LiAg3Cl4 (C2/m) by MACE-MPA-0 (machine-learned potential) => formation energy -0.86 eV/atom
VBC (P-6m2), biaxially strained by +1.2% in the (11-20) plane by DFT (LDA) => volume 7.4 Å³/atom
SnGeTe2 (Pmn2_1) by MACE-MPA-0 (machine-learned potential) (remark: doubtful: it includes the strain energy of another functional's geometry) => formation energy -0.17 eV/atom
Mn6InSb (P-6m2), FM state by DFT (LDA) => magnetic moment 1.18 μB/atom
Ru3NiRh2Al6 (Cmmm) by PET-OMat-S (machine-learned potential) => formation energy -0.82 eV/atom
AlSc2N3 (C2/m), C2/m order with 44% unlike pairs by PET-MAD-S 1.6 (machine-learned potential) => formation energy -1.91 eV/atom
Sr6N2BiP (Fm-3m) by HSE06@PBE => calculated smallest direct gap 1.381 eV
Pb2ZrTiO6 (R3m) by DFT-r2SCAN => formation energy -2.66 eV/atom
GeSi2N4 (Pm), ε = +3% along [100], all other strain components zero by DFT-PBEsol => hole mass (harmonic mean over directions) 1.242 m_e, uniaxial stress, positive in tension 10.52 GPa
In3AlN4 (Pm), -3% biaxial strain in the (001) plane by DFT-PBEsol => volume 13.6 Å³/atom
Mo3VS7Se (P3m1), -0.5% biaxial strain in the (0001) plane by DFT (LDA) => magnetic moment 0.00 μB/atom
Mg2HgZnO4 (I4mm) by DFT (LDA) (remark: doubtful: it includes the strain energy of another functional's geometry) => formation energy -1.89 eV/atom
Li2AgAl (Fm-3m) by PET-MAD-S 1.6 (machine-learned potential) => formation energy -0.11 eV/atom
α-Sn (Fd-3m) by WC+SOC => density of states within about 0.2 eV of the Fermi level 0.073 states/eV per atom
RbLiF2 (C2/c), +1.6% uniaxial strain along [100] by MACE-MPA-0 (machine-learned potential) => energy relative to the unstrained cell 0.594 meV/atom, uniaxial stress, positive in tension 0.698 GPa
LiAgO (I4/mmm), started as I-4m2 by DFT-PBE => density 5.291 g/cm³, mean distance to the nearest neighbour 1.999 Å, lattice constant a 9.279 Å, lattice constant c 3.815 Å, shortest distance from Ag to another atom 2.108 Å